{"formula": "Zn6Pt5Rh", "sg": "P2/m, No. 10", "xc": "DFT (r2SCAN)", "interband imaginary permittivity ε″ at 0.5 eV": 25, "interband imaginary permittivity ε″ at 0.75 eV": 17, "interband imaginary permittivity ε″ at 1 eV": 15, "interband imaginary permittivity ε″ at 1.25 eV": 16, "interband imaginary permittivity ε″ at 1.5 eV": 17, "interband imaginary permittivity ε″ at 2 eV": 15}
{"formula": "TiNiZnAl", "sg": "F-43m", "xc": "DFT (r2SCAN)", "interband imaginary permittivity ε″ at 3 eV": 16, "interband imaginary permittivity ε″ at 5 eV": 10}
{"formula": "Pt3MnSc2Si4", "sg": "P-4m2, No. 115", "xc": "DFT (r2SCAN)", "bulk modulus B0 [GPa]": 154}
{"formula": "IrNi2Co", "sg": "P2/m, No. 10", "xc": "DFT (r2SCAN)", "density of electronic states at εF [per eV per atom]": 0.95}